Relaxed structures from a DFT study of Al on Ga's site next to a vacancy of Ga in GaN (P63mc)

They can include metastable forms, forms that only their symmetry keeps from distorting, and reference structures, such as a clean host or a free molecule. Many lattices were held, and may come from another functional. Learned potentials proposed many of the starting structures, and made any amorphous part.

A supercell with the defect (1 Al, 34 Ga and 36 N atoms, charge -1, net moment 2 μB), relaxed in r2SCAN:
71
Lattice="-7.9599 2.7574 5.1846 7.9599 -2.7574 5.1846 4.7759 8.2721 5.1846" pbc="T T T"
N -0.017 1.853 1.898
Ga 1.581 0.959 2.546
Ga -1.596 0.937 2.596
N -1.574 0.928 4.542
N 1.592 0.935 4.521
N 4.77 0.923 4.544
N -3.184 3.675 4.549
N 0.005 3.685 4.54
N 3.186 3.674 4.548
N 6.401 -1.796 4.56
Ga 4.782 -0.913 5.187
Ga -3.223 1.824 5.176
Ga 0.004 1.841 5.185
Ga 3.179 1.833 5.188
Ga 6.366 1.833 5.188
Ga -1.599 4.588 5.187
Ga 1.597 4.602 5.189
Ga 4.798 4.578 5.2
Ga 3.187 7.404 5.201
N 4.768 -0.917 7.132
N -3.171 1.839 7.14
N 0.004 1.837 7.125
N 3.177 1.828 7.133
N 6.361 1.841 7.144
N -4.766 4.603 7.135
N -1.588 4.591 7.143
N 1.59 4.592 7.145
N 4.772 4.585 7.144
N 7.967 4.577 7.143
N -0.005 7.353 7.132
N 3.17 7.361 7.145
N 6.363 7.349 7.355
Ga -1.577 0.929 7.782
Ga 4.766 0.916 7.784
Ga 7.957 0.919 7.769
Ga -3.187 3.676 7.775
Ga 0.001 3.662 7.797
Ga 3.177 3.657 7.789
Ga 6.373 3.676 7.784
Ga 9.565 3.672 7.777
Ga -4.764 6.437 7.776
Ga -1.587 6.434 7.779
Ga 1.578 6.436 7.79
Ga 4.741 6.417 7.773
Ga 7.99 6.416 7.752
Ga -0.013 9.198 7.835
Ga 1.586 0.909 7.856
N 1.529 1.077 9.725
N 3.204 3.673 9.735
N 6.374 3.676 9.734
N 9.559 3.688 9.735
N -1.59 6.422 9.732
N 1.601 6.395 9.738
N 4.773 6.435 9.734
N 7.973 6.433 9.724
N -3.355 9.097 9.666
N 0.093 9.114 9.712
N -0.025 3.65 9.756
Al 0.013 1.838 10.358
Ga 3.139 1.793 10.355
Ga 1.593 4.561 10.364
Ga 4.777 4.592 10.368
Ga 7.96 4.601 10.374
Ga 0.002 7.366 10.364
Ga 3.171 7.359 10.36
Ga 6.374 7.365 10.355
N 1.598 4.59 12.326
N 4.784 4.599 12.319
N 3.187 7.361 12.317
N 6.375 7.363 12.309
Ga 4.802 6.452 12.942

A supercell with the defect (1 Al, 34 Ga and 36 N atoms, charge -1, net moment 2 μB), relaxed in HSE06:
71
Lattice="-7.9599 2.7574 5.1846 7.9599 -2.7574 5.1846 4.7759 8.2721 5.1846" pbc="T T T"
N -0.013 1.855 1.902
Ga -1.594 0.94 2.596
Ga 1.584 0.974 2.555
N -1.566 0.928 4.541
N 1.596 0.934 4.527
N 4.773 0.926 4.541
N -3.182 3.675 4.549
N 0.007 3.686 4.539
N 3.185 3.674 4.547
N 6.4 -1.797 4.558
Ga 4.785 -0.908 5.187
Ga -3.226 1.819 5.167
Ga 0.005 1.842 5.185
Ga 3.181 1.832 5.188
Ga 6.369 1.835 5.186
Ga -1.599 4.587 5.184
Ga 1.596 4.601 5.188
Ga 4.797 4.559 5.201
Ga 3.169 7.412 5.202
N 4.773 -0.914 7.13
N -3.169 1.84 7.139
N 0.005 1.839 7.124
N 3.183 1.83 7.132
N 6.363 1.844 7.142
N -4.765 4.603 7.135
N -1.587 4.592 7.141
N 1.592 4.592 7.143
N 4.775 4.588 7.143
N 7.969 4.579 7.142
N -0.003 7.351 7.131
N 3.174 7.361 7.144
N 6.364 7.35 7.392
Ga -1.574 0.931 7.777
Ga 4.769 0.916 7.783
Ga 7.958 0.921 7.766
Ga -3.184 3.676 7.771
Ga 0.003 3.662 7.795
Ga 3.177 3.655 7.789
Ga 6.377 3.676 7.782
Ga 9.565 3.672 7.772
Ga -4.763 6.436 7.772
Ga -1.584 6.433 7.777
Ga 1.577 6.435 7.79
Ga 4.73 6.411 7.785
Ga 8.006 6.41 7.759
Ga -0.005 9.197 7.844
Ga 1.588 0.913 7.859
N -3.391 9.078 9.648
N 1.534 1.078 9.722
N 3.209 3.677 9.733
N 6.376 3.676 9.732
N 9.558 3.687 9.732
N -1.587 6.425 9.732
N 1.605 6.393 9.736
N 4.777 6.436 9.74
N 7.976 6.434 9.727
N 0.095 9.116 9.712
N -0.024 3.658 9.752
Ga 3.137 1.794 10.349
Al 0.021 1.84 10.353
Ga 1.596 4.563 10.361
Ga 4.778 4.589 10.365
Ga 7.958 4.601 10.375
Ga 0.009 7.377 10.356
Ga 3.17 7.363 10.356
Ga 6.379 7.366 10.361
N 1.6 4.59 12.325
N 4.785 4.595 12.316
N 3.185 7.363 12.314
N 6.378 7.362 12.314
Ga 4.801 6.451 12.915

A supercell with the defect (1 Al, 34 Ga and 36 N atoms, charge -1, net moment 2 μB), relaxed in PBEsol:
71
Lattice="-7.9599 2.7574 5.1846 7.9599 -2.7574 5.1846 4.7759 8.2721 5.1846" pbc="T T T"
N -0.016 1.848 1.909
Ga -1.595 0.928 2.593
Ga 1.58 0.924 2.55
N -1.578 0.923 4.543
N 1.589 0.938 4.533
N 4.768 0.92 4.547
N 0 3.684 4.544
N 6.394 -1.807 4.562
N -3.185 3.675 4.553
N 3.182 3.669 4.551
Ga 4.78 -0.919 5.186
Ga -3.207 1.834 5.19
Ga 0.002 1.842 5.187
Ga 3.178 1.833 5.189
Ga 6.359 1.836 5.192
Ga -1.599 4.592 5.191
Ga 1.596 4.599 5.19
Ga 4.788 4.603 5.198
Ga 3.199 7.383 5.197
N 4.77 -0.917 7.135
N -3.179 1.837 7.145
N -0.003 1.837 7.128
N 3.18 1.829 7.135
N 6.36 1.839 7.147
N -4.773 4.601 7.14
N -1.592 4.59 7.146
N 1.586 4.59 7.147
N 4.768 4.585 7.147
N 7.962 4.58 7.147
N -0.009 7.348 7.136
N 3.168 7.357 7.147
N 6.36 7.346 7.331
Ga -1.586 0.925 7.786
Ga 1.585 0.911 7.83
Ga 4.767 0.916 7.785
Ga 7.957 0.915 7.772
Ga -3.191 3.674 7.778
Ga -0.002 3.663 7.798
Ga 3.178 3.661 7.789
Ga 6.366 3.678 7.784
Ga 9.561 3.675 7.783
Ga -4.769 6.435 7.782
Ga -1.593 6.432 7.784
Ga 1.581 6.435 7.789
Ga 4.766 6.431 7.764
Ga 7.959 6.43 7.758
Ga -0.016 9.197 7.804
N 1.542 1.107 9.7
N 3.199 3.675 9.738
N 6.367 3.676 9.736
N 9.55 3.683 9.738
N -1.597 6.425 9.738
N 1.596 6.4 9.74
N 4.763 6.431 9.737
N 7.974 6.428 9.737
N -3.335 9.111 9.676
N 0.14 9.093 9.685
N -0.027 3.656 9.756
Ga 6.368 7.361 10.344
Al 0.002 1.836 10.365
Ga 3.15 1.803 10.366
Ga 1.588 4.564 10.37
Ga 4.774 4.595 10.374
Ga 7.957 4.597 10.376
Ga -0.006 7.352 10.376
Ga 3.173 7.354 10.365
N 1.594 4.59 12.329
N 4.78 4.597 12.323
N 3.183 7.36 12.32
N 6.368 7.359 12.308
Ga 4.794 6.448 12.968

A supercell with the defect (1 Al, 34 Ga and 36 N atoms, charge -1, net moment 2 μB), relaxed in RPBE:
71
Lattice="-7.9599 2.7574 5.1846 7.9599 -2.7574 5.1846 4.7759 8.2721 5.1846" pbc="T T T"
N -0.021 1.85 1.897
Ga 1.577 0.929 2.529
Ga -1.598 0.931 2.593
N -1.587 0.926 4.544
N 1.586 0.935 4.514
N 4.766 0.921 4.548
N 0.002 3.684 4.543
N 6.402 -1.798 4.564
N -3.189 3.676 4.551
N 3.188 3.677 4.553
Ga 4.779 -0.919 5.186
Ga -3.225 1.833 5.186
Ga 0 1.839 5.184
Ga 3.173 1.834 5.187
Ga 6.362 1.831 5.192
Ga -1.601 4.589 5.191
Ga 1.598 4.603 5.191
Ga 4.8 4.603 5.199
Ga 3.214 7.393 5.199
N 4.762 -0.92 7.137
N -3.176 1.838 7.144
N 0.003 1.834 7.127
N 3.171 1.826 7.137
N 6.359 1.838 7.148
N -4.77 4.603 7.138
N -1.59 4.589 7.146
N 1.586 4.592 7.148
N 4.77 4.582 7.147
N 7.965 4.577 7.147
N -0.007 7.356 7.138
N 3.169 7.359 7.147
N 6.36 7.344 7.275
Ga 7.963 6.428 7.743
Ga -1.583 0.927 7.786
Ga 4.763 0.916 7.784
Ga 7.957 0.913 7.771
Ga -3.191 3.675 7.779
Ga 0 3.659 7.8
Ga 3.177 3.66 7.79
Ga 6.369 3.675 7.787
Ga 9.565 3.674 7.783
Ga -4.767 6.437 7.781
Ga -1.59 6.432 7.782
Ga 1.581 6.437 7.789
Ga 4.764 6.429 7.755
Ga -0.024 9.202 7.824
Ga 1.582 0.904 7.854
N 1.527 1.048 9.734
N 3.198 3.671 9.739
N 6.372 3.676 9.739
N 9.564 3.689 9.74
N -1.592 6.42 9.736
N 1.594 6.403 9.742
N 4.769 6.434 9.728
N 7.97 6.433 9.722
N -3.286 9.134 9.697
N 0.074 9.124 9.717
N -0.024 3.642 9.759
Ga 6.37 7.364 10.346
Al 0.008 1.832 10.362
Ga 3.135 1.791 10.362
Ga 1.587 4.563 10.369
Ga 4.775 4.596 10.372
Ga 7.963 4.602 10.375
Ga -0.009 7.362 10.373
Ga 3.174 7.355 10.364
N 1.594 4.591 12.33
N 4.782 4.603 12.326
N 3.19 7.358 12.324
N 6.371 7.364 12.304
Ga 4.806 6.454 12.973
